First-principles data

Ti2MoCu [No. 123] by r2SCAN → E_f -0.13 eV/atom
MoWCo8Pt2 [No. 31], 2:2 superlattice by PET-OMat-S (machine-learned potential) → E_f -0.03 eV/atom
Ti6HfAl [P-3m1], 2 + 2 superlattice by AM05 (remark: doubtful: it includes the strain energy of another functional's geometry) → E_f -0.11 eV/atom
Nb2Mo4Co3Ru3 [No. 25], 1:1 superlattice by r2SCAN (remark: doubtful: it includes the strain energy of another functional's geometry) → E_f 0.23 eV/atom
LaVN2 [No. 123] by LDA (remark: doubtful: it includes the strain energy of another functional's geometry) → E_f -1.44 eV/atom
Cu2Ni2InSb [No. 115], 2:2 superlattice by r2SCAN → E_f 0.07 eV/atom
Sr4CdInSi2 [No. 25], 1:1 superlattice by LDA (remark: doubtful: it includes the strain energy of another functional's geometry) → E_f -0.40 eV/atom
Y3PSbAs [No. 59], 2:2 superlattice by LDA → E_f -1.52 eV/atom
Cu4Ge2Se3S3 [No. 25], 1:1 superlattice by vdW-DF (remark: doubtful: it includes the strain energy of another functional's geometry) → E_f -0.26 eV/atom
Ru2BiSb [P21/c], 2 + 2 superlattice by r2SCAN → E_f 0.07 eV/atom
ε-Cu3Sn [No. 59] by r2SCAN+D3(BJ)-ATM (remark: doubtful: it includes the strain energy of another functional's geometry) → E_f 0.02 eV/atom [measured: formation enthalpy = -32.8 kJ/mol (orthorhombic Cu3Ti type)]
GdIr3C [No. 221] by PBEsol → E_f -0.19 eV/atom
lanthanum sulfide chloride (LaSCl) [No. 129] by HSE06 (remark: doubtful: it includes the strain energy of another functional's geometry) → E_f -2.44 eV/atom
Ta5V5Cu2 [No. 51], 2:2 superlattice by r2SCAN → E_f 0.11 eV/atom
TiSnS4 [No. 115], 2:2 superlattice by LDA (remark: doubtful: it includes the strain energy of another functional's geometry) → E_f -0.92 eV/atom
VCoGe2 [No. 129] by GAM → E_f -0.22 eV/atom